1. Ba$_2$Pd$_4$InAs$_3$ (P-4m2, tetragonal): r2SCAN magnitude of C$_Q$(In) 106 MHz, max. NQR freq. (In) 17.7 MHz
2. Ca$_3$Au$_8$Ge$_3$ (C2/m, monoclinic): r2SCAN avg. Bader vol. (Ca) 13.6 Å3, avg. Bader vol. (Au) 23.9 Å3, avg. Bader vol. (Ge) 17.3 Å3
3. RbInThCl$_6$ (P-31c, trigonal): r²SCAN+rVV10 ΔE(VB1–VB2) 0.25 eV
4. C$_8$H$_{12}$N$_6$O$_3$ (P-1, triclinic): r²SCAN+rVV10 avg. Bader vol. (C) 6.8 Å3, avg. Bader vol. (H) 3.9 Å3, avg. Bader vol. (O) 17.0 Å3, avg. Bader vol. (N) 14.8 Å3
5. Ba$_3$Ag$_4$In$_4$ (Immm, orthorhombic): r2SCAN bare intraband plasma frequency ħω_p 3.88 eV, smallest eigenvalue of the unscreened plasma frequency tensor 3.09 eV, lowest plasmon frequency 9.10 eV, plasmonic figure of merit −ε′/ε″ at 633 nm 1.3, percentage of solar radiation absorbed by an opaque slab 33 %, luminous transmittance T$_{lum}$ for a 10 nm thin film 49 %
6. AgAuZn2 (Fm-3m): r2SCAN DOS at E$_F$ with SOC 0.23 per eV per atom
7. Ni$_6$ZnP (R-3m, rhombohedral): r2SCAN R at λ = 450 nm 52 %, R at λ = 550 nm 54 %, R at λ = 633 nm 54 %, R at λ = 650 nm 54 %
8. KNa2RuCl6 (R3): HSE06 theoretical band gap 2.19 eV
9. Cs2ThBr5Cl (I4mm): r²SCAN+rVV10 shortest Th–Cl bond length 2.66 Å, shortest Th–Br bond length 2.83 Å, shortest Cs–Br bond length 3.89 Å
10. CsRb$_3$Tl$_2$Br$_6$ (C2/m, monoclinic): r²SCAN+rVV10 electron mass parallel to the b-axis 0.39 m_e, effective mass of electrons along the ab-plane normal 0.63 m_e, electron effective mass along the a axis 1.4 m_e
11. Sm6IrO12 (R-3): r2SCAN size of the spin moment μ$_S$ per iridium atom with spin-orbit interaction, neglecting 4f moments 1.16 μ_B
12. C$_{16}$H$_{17}$NO$_5$S (P-1, triclinic): r²SCAN+rVV10 ΔE(VB1–VB2) 0.12 eV
13. Rh$_5$PdZn$_6$ (Cmmm, orthorhombic): r2SCAN avg. Bader vol. (Rh) 16.3 Å3, avg. Bader vol. (Pd) 16.1 Å3, avg. Bader vol. (Zn) 10.5 Å3
14. SrY$_2$F$_8$ (C2, monoclinic): r2SCAN avg. Bader vol. (Sr) 16.2 Å3, avg. Bader vol. (Y) 11.8 Å3, avg. Bader vol. (F) 12.8 Å3
15. Na$_2$HTeSO$_5$F$_3$ (P2$_1$/c, monoclinic): r2SCAN electric field gradient V$_{zz}$ at S 3.56 ×10²¹ V/m², η of the EFG at S 0.06, magnitude of C$_Q$(S) 5.97 MHz, max. NQR freq. (S) 2.99 MHz
16. Eu2TeI2 (R-3m): r²SCAN+rVV10 average electron effective mass 0.57 m_e